optB88-vdW//rev-vdW-DF2 gives the reaction Rh(acac)(cod)* + O* → Rh(CH3C(O)CHC(CH2)O)(cod)* + OH* on Rh(111) precovered with 5.1 O per nm² (1.57 nm² cell, acac: acetylacetonate, cod: 1,5-cyclooctadiene) (remark: the same calculation in rev-vdW-DF2 missed its lab check on clean surfaces' barriers; the clean surface's cell may differ in width) an ETS(covered) − ETS(clean), both relative to the gas phase of 0.97 eV.

RPBE//rev-vdW-DF2 predicts that CH₃CH₂OH* → CH₃CH₂O* + H* on Ru(0001) at a p-cymene precoverage of 0.6 nm⁻² (1.59 nm² cell, cymene: p-cymene) (remark: the clean surface's cell may differ in width) has an ETS(covered) − ETS(clean), both relative to the gas phase of -0.01 eV.

r2SCAN+rVV10//rev-vdW-DF2 gives splitting of chemisorbed HCl into chlorine and hydrogen adatoms on Ir(111) pre-covered by chlorine at 7.8 atoms/nm² (supercell area of 1.03 nm²) (remark: the same calculation in rev-vdW-DF2 missed its lab check on clean surfaces' barriers; the search may have missed a lower arrangement of the layer; it binds differently on the clean surface) an ETS(covered) − ETS(clean), both relative to the gas phase of 0.72 eV.